DFT results

formula; symmetry; functional; mean atomic volume [Å³ per atom]
Hf2PdH2; I4/mmm; r2SCAN; 12